Computed values

MgCd3STe3(11-20) surface (R3m, no. 160), 4.5 Å thick
functional: HSE
ionization energy: 6.21 eV

Ba2SrMg(110) surface (P4mm, no. 99), 15.0 Å thick
functional: r²SCAN
E_vac − EF: 2.48 eV

CuInSn(11-20) surface (R-3m, no. 166), 6.7 Å thick
functional: vdW-DF-cx
E_vac − EF: 4.13 eV

Zr3TiN4 (I4/mmm)
functional: MGGAC
electronic DOS in a window of about ±0.2 eV centered on the Fermi energy: 0.370 states/eV per atom

LaY2Sc3O9 (Cm, no. 8)
functional: HSE
computed band gap: 4.91 eV

Sc4GaC2Sb (P-6m2, no. 187)
functional: HSE
remark: doubtful: it includes the strain energy of another functional's geometry
heat of formation: -0.79 eV/atom

Cu3SiTe4 (I-42m, no. 121), Co_Cu (site 2 of 2), 1 of 12 replaced
functional: DFT-LDA
remark: doubtful: it includes the strain energy of another functional's geometry
ΔE_sub: 0.79 eV

ordered ZrS1.75Se0.25 (Cm, no. 8)
functional: GW (G0W0 from PBEsol)
computed band gap: 1.66 eV

Fe5Co2Ni (Pm, no. 6)
functional: HSE12s
electronic DOS in a window of about ±0.4 eV centered on the Fermi energy: 0.286 states/eV per atom
spin polarization near the Fermi level: -22.41 %
largest on-site spin moment: 3.263 Bohr magnetons

CrRu5(010) surface (Cm, no. 8), 4.0 Å thick
functional: GGA-PBEsol
surface energy γ: 3.48 J m⁻²

orthorhombic CaVO3(100) surface, 10.6 Å thick
functional: HSE
magnetic moment: 0.20 μ_B/atom

NbMnRu2 (C2/m)
functional: HSE
magnetic moment: 1.02 μ_B/atom

AuCu2InSn4 (P-3m1)
functional: HSE12
electronic DOS in a window of about ±0.4 eV centered on the Fermi energy: 0.342 states/eV per atom

TiFeIrGa (F-43m, no. 216)
functional: MACE-MPA-0 (machine-learned potential)
heat of formation: -0.58 eV/atom

copper(III) fluoride, O_F in a sheet, 1 of 24 replaced
functional: HSE
remark: doubtful
ionization energy: 11.35 eV

La3Pt2Cu4 (C2/m, no. 12)
functional: MACE-MPA-0 (machine-learned potential)
bulk modulus: 74 GPa